full-Heusler Ru2VSi by DFT (PBEsol) => density 9.23 g/cm³, states at Fermi level 0.57 per eV per atom
orthorhombic CuGaSi2P4 (space group Pmn21, orthorhombic) by r2SCAN meta-GGA => density 3.54 g/cm³, cohesive energy 4.03 eV/atom
RbBi (space group P4/mmm) by vdW-DF-cx => density 6.47 g/cm³, states at Fermi level 0.435 per eV per atom
Fe2P-type barium chloride by r2SCAN meta-GGA => density 3.92 g/cm³, energy above competing phases 7 meV/atom, cohesive energy 4.49 eV/atom [measured: BaCl2 (Pnma): cohesive energy 312 kcal/mol; BaCl2 (orthorhombic C23, Pnma): density 3.888 g/cm³]